At the scalar-relativistic MP2 level, the aluminum–lanthanum neutral-atom pair in isolation (lowest electronic state found, spin-unrestricted) (remark: unlike r2SCAN's) shows a number of excess majority-spin electrons at a distance of 0.25 Å of 4, a number of excess majority-spin electrons at a distance of 1.2 Å of 0.00 and a number of excess majority-spin electrons at a distance of 2.4 Å of 0.00.
According to scalar-relativistic r2SCAN, the cobalt–zirconium neutral-atom pair in isolation (lowest electronic state found, spin-unrestricted) has a number of excess majority-spin electrons at a distance of 0.25 Å of 1, a number of excess majority-spin electrons at a distance of 0.3 Å of 1, a number of excess majority-spin electrons at a distance of 0.35 Å of 1, a number of excess majority-spin electrons at a distance of 0.4 Å of 1, a number of excess majority-spin electrons at a distance of 0.45 Å of 1 and a number of excess majority-spin electrons at a distance of 0.5 Å of 1.
At the scalar-relativistic PBE0 level, the vanadium–tellurium neutral-atom pair in isolation (lowest electronic state found, spin-unrestricted) (remark: unlike r2SCAN's) shows a number of excess majority-spin electrons at a distance of 1.4 Å of 3.
At the scalar-relativistic r2SCAN level, an isolated pair of neutral B and K atoms (lowest electronic state found, spin-unrestricted) shows a number of excess majority-spin electrons at a distance of 0.7 Å of 2, a number of excess majority-spin electrons at a distance of 0.8 Å of 2, a number of excess majority-spin electrons at a distance of 0.9 Å of 2, a number of excess majority-spin electrons at a distance of 1 Å of 2, a number of excess majority-spin electrons at a distance of 1.1 Å of 2 and a number of excess majority-spin electrons at a distance of 1.2 Å of 2.
At the scalar-relativistic r2SCAN level, an isolated pair of neutral Rb and Hf atoms (lowest electronic state found, spin-unrestricted) shows a number of excess majority-spin electrons at a distance of 1.4 Å of 3, a number of excess majority-spin electrons at a distance of 1.5 Å of 3, a number of excess majority-spin electrons at a distance of 1.6 Å of 3, a number of excess majority-spin electrons at a distance of 1.8 Å of 3, a number of excess majority-spin electrons at a distance of 2 Å of 3 and a number of excess majority-spin electrons at a distance of 2.2 Å of 3.
At the scalar-relativistic MP2 level, the phosphorus–chromium neutral-atom pair in isolation (lowest electronic state found, spin-unrestricted) (remark: unlike r2SCAN's) shows a number of excess majority-spin electrons at a distance of 0.7 Å of 3, a number of excess majority-spin electrons at a distance of 0.8 Å of 1 and a number of excess majority-spin electrons at a distance of 0.9 Å of 1.
At the scalar-relativistic r2SCAN level, the gallium–strontium neutral-atom pair in isolation (lowest electronic state found, spin-unrestricted) shows a number of excess majority-spin electrons at a distance of 0.25 Å of 3, a number of excess majority-spin electrons at a distance of 0.3 Å of 1, a number of excess majority-spin electrons at a distance of 0.35 Å of 1, a number of excess majority-spin electrons at a distance of 0.4 Å of 1, a number of excess majority-spin electrons at a distance of 0.45 Å of 1 and a number of excess majority-spin electrons at a distance of 0.5 Å of 1.
At the scalar-relativistic r2SCAN level, the germanium–cesium neutral-atom pair in isolation (lowest electronic state found, spin-unrestricted) (remark: spin-contaminated, so the true ground state's may differ) shows a number of excess majority-spin electrons at a distance of 0.5 Å of 1.
According to scalar-relativistic ωB97M-V, the magnesium–strontium neutral-atom pair in isolation (lowest electronic state found, spin-unrestricted) (remark: unlike r2SCAN's) has a number of excess majority-spin electrons at a distance of 0.7 Å of 2, a number of excess majority-spin electrons at a distance of 0.8 Å of 2, a number of excess majority-spin electrons at a distance of 0.9 Å of 2, a number of excess majority-spin electrons at a distance of 1 Å of 2, a number of excess majority-spin electrons at a distance of 2.6 Å of 0.00 and a number of excess majority-spin electrons at a distance of 2.8 Å of 0.00.
According to scalar-relativistic ωB97M-V, the phosphorus–bromine neutral-atom pair in isolation (lowest electronic state found, spin-unrestricted) (remark: unlike r2SCAN's) has a number of excess majority-spin electrons at a distance of 0.3 Å of 2 and a number of excess majority-spin electrons at a distance of 0.6 Å of 2.
According to scalar-relativistic r2SCAN, the selenium–tantalum neutral-atom pair in isolation (lowest electronic state found, spin-unrestricted) (remark: spin-contaminated, so the true ground state's may differ) has a number of excess majority-spin electrons at a distance of 1.5 Å of 1, a number of excess majority-spin electrons at a distance of 1.6 Å of 1, a number of excess majority-spin electrons at a distance of 1.8 Å of 1 and a number of excess majority-spin electrons at a distance of 2 Å of 1.
According to scalar-relativistic PBE0, the tantalum–tungsten neutral-atom pair in isolation (lowest electronic state found, spin-unrestricted) (remark: unlike r2SCAN's) has a number of excess majority-spin electrons at a distance of 0.45 Å of 3 and a number of excess majority-spin electrons at a distance of 0.5 Å of 3.
According to scalar-relativistic MP2, the arsenic–lanthanum neutral-atom pair in isolation (lowest electronic state found, spin-unrestricted) (remark: unlike r2SCAN's) has a number of excess majority-spin electrons at a distance of 1.5 Å of 0.00.
At the scalar-relativistic ωB97M-V level, the tin–tungsten neutral-atom pair in isolation (lowest electronic state found, spin-unrestricted) (remark: unlike r2SCAN's) shows a number of excess majority-spin electrons at a distance of 1.2 Å of 0.00 and a number of excess majority-spin electrons at a distance of 1.6 Å of 2.
According to scalar-relativistic r2SCAN, the nitrogen–chlorine neutral-atom pair in isolation (lowest electronic state found, spin-unrestricted) has a number of excess majority-spin electrons at a distance of 0.1 Å of 2, a number of excess majority-spin electrons at a distance of 0.125 Å of 2, a number of excess majority-spin electrons at a distance of 0.15 Å of 0.00, a number of excess majority-spin electrons at a distance of 0.2 Å of 0.00, a number of excess majority-spin electrons at a distance of 0.25 Å of 0.00 and a number of excess majority-spin electrons at a distance of 0.3 Å of 0.00.
At the scalar-relativistic r2SCAN level, the cesium–osmium neutral-atom pair in isolation (lowest electronic state found, spin-unrestricted) shows a number of excess majority-spin electrons at a distance of 2.6 Å of 3.
At the scalar-relativistic r2SCAN level, the carbon–nitrogen neutral-atom pair in isolation (lowest electronic state found, spin-unrestricted) shows a number of excess majority-spin electrons at a distance of 0.05 Å of 1, a number of excess majority-spin electrons at a distance of 0.07 Å of 1, a number of excess majority-spin electrons at a distance of 0.1 Å of 1, a number of excess majority-spin electrons at a distance of 0.125 Å of 1, a number of excess majority-spin electrons at a distance of 0.15 Å of 1 and a number of excess majority-spin electrons at a distance of 0.2 Å of 1.
At the scalar-relativistic r2SCAN level, the neutral Pd atom in vacuum (lowest spin-unrestricted state found) shows a net number of unpaired spins of 0.00 and a highest occupied orbital energy of -4.03 eV.
According to scalar-relativistic PBE0, an isolated pair of neutral P and I atoms (lowest electronic state found, spin-unrestricted) (remark: unlike r2SCAN's) has a number of excess majority-spin electrons at a distance of 0.35 Å of 0.00.
At the scalar-relativistic r2SCAN level, a neutral Mg atom interacting with a second neutral Mg atom in vacuum (lowest electronic state found, spin-unrestricted) shows a number of excess majority-spin electrons at a distance of 0.1 Å of 0.00, a number of excess majority-spin electrons at a distance of 0.125 Å of 0.00, a number of excess majority-spin electrons at a distance of 0.15 Å of 0.00, a number of excess majority-spin electrons at a distance of 0.2 Å of 0.00, a number of excess majority-spin electrons at a distance of 0.25 Å of 0.00 and a number of excess majority-spin electrons at a distance of 0.3 Å of 0.00.
According to scalar-relativistic ωB97M-V, the calcium–lutetium neutral-atom pair in isolation (lowest electronic state found, spin-unrestricted) (remark: unlike r2SCAN's) has a number of excess majority-spin electrons at a distance of 0.4 Å of 1, a number of excess majority-spin electrons at a distance of 0.6 Å of 1, a number of excess majority-spin electrons at a distance of 1.1 Å of 3 and a number of excess majority-spin electrons at a distance of 2.8 Å of 3.
At the scalar-relativistic r2SCAN level, the carbon–lanthanum neutral-atom pair in isolation (lowest electronic state found, spin-unrestricted) shows a number of excess majority-spin electrons at a distance of 1.6 Å of 1.
At the scalar-relativistic Hartree-Fock level, the titanium–indium neutral-atom pair in isolation (lowest electronic state found, spin-unrestricted) (remark: unlike r2SCAN's) shows a number of excess majority-spin electrons at a distance of 0.25 Å of 3, a number of excess majority-spin electrons at a distance of 0.9 Å of 5, a number of excess majority-spin electrons at a distance of 1 Å of 5 and a number of excess majority-spin electrons at a distance of 1.8 Å of 5.
At the scalar-relativistic LDA level, the neon–manganese neutral-atom pair in isolation (lowest electronic state found, spin-unrestricted) (remark: unlike r2SCAN's) shows a number of excess majority-spin electrons at a distance of 0.3 Å of 1 and a number of excess majority-spin electrons at a distance of 0.45 Å of 1.